First-principles data

With PBE+U, we obtain for MnGa₄O₇ (manganese gallium oxide) [#63] a largest spin moment on one atom of 4.640 μB.